DFT results

According to r2SCAN+D3(BJ), In2Ga2SSe3 (P3m1) (-2% biaxial strain in the (0001) plane) has a lattice strain perpendicular to the (0001) planes of 1.345 %.
According to DFT (PBEsol), GaIn2Te2Se (P3m1) (-4.5% biaxial strain in the (0001) plane) has a lattice strain perpendicular to the (0001) planes of 5.298 %.